- ordered MoS1.5Se0.5 in P-3m1, Cl at the S position (site 1 of 3), 1 in 18: LDA (remark: doubtful: it includes the strain energy of another functional's geometry) energy of substitution 1.02 eV
- B3 beryllium selenide, Te at the Se position, 1 in 27: GGA-PBEsol energy of substitution 1.18 eV
- mercuric selenide in R3m, As at the Se position, under -1.2% of biaxial strain in the (111) plane, 1 in 16: MACE-MPA-0 (machine-learned potential) energy of substitution 0.82 eV
- ordered Ge0.625Si0.375 in P3m1, Sb at the Ge position (site 5 of 5), 1 in 20: optB86b-vdW (remark: doubtful: it includes the strain energy of another functional's geometry) energy of substitution 0.88 eV
- Mg2SnGeO6 in R3, Ga at the Ge position, 1 in 4: GGA-PBE (remark: doubtful: it includes the strain energy of another functional's geometry) energy of substitution 1.44 eV
- NbMoB4 in P6/mmm, Ta at the Nb position, 1 in 4: rev-vdW-DF2 (remark: doubtful: it includes the strain energy of another functional's geometry) energy of substitution 0.24 eV
- Cu2Sb in P4/nmm, Ga substituting for Sb, 1 in 8: r2SCAN+SOC (remark: doubtful: it includes the strain energy of another functional's geometry) energy of substitution 0.11 eV
- Bi2TeI in R-3m, As substituting for Te, 1 in 8: r2SCAN+D3(BJ) (remark: doubtful) energy of substitution 0.63 eV
- silicon carbide in I-4m2, Bi at the Si position, under +0.5% of biaxial strain in the (001) plane, 1 in 16: GGA-PBE (remark: doubtful) energy of substitution 5.73 eV
- K2SbNbO6 in Pmm2, Sr at the K position, 1 in 8: GGA-PBEsol energy of substitution -3.05 eV
- t-lanthanum niobate, Zr at the La position, 1 in 4: MACE-MPA-0 (machine-learned potential) energy of substitution 1.67 eV
- In2AlAs2Sb in Imm2, Pb substituting for In (next to 4 As), 1 in 10: PBE+D3(BJ) (remark: doubtful: it includes the strain energy of another functional's geometry) energy of substitution 1.01 eV
- CoFe in R-3m, Zn substituting for Fe, 1 in 16: GGA-PBE energy of substitution -0.23 eV
- Heusler LiAg2In, Mn at the Li position, 1 in 8: GGA-PBE (remark: doubtful: it includes the strain energy of another functional's geometry) energy of substitution 1.22 eV
- Nb2CAs MAX phase in P63/mmc, P substituting for As, 1 in 8: GGA-PBEsol energy of substitution -0.53 eV
- HfTaAlC in P-3m1, O substituting for C (next to 6 Ta), 1 in 8: r²SCAN (remark: doubtful) energy of substitution -0.62 eV